First-principles data

Crystal & Space group & Case & Method & Remark & Surface energy σ [J/m²] \\
\hline
orthorhombic Na$_{2}$AgCl$_{3}$ (0 0 1) surface & Immm, no. 71 & 11.7 Å thick film & PBEsol+D3(BJ) & doubtful: it includes the strain energy of another functional's geometry & 0.57 \\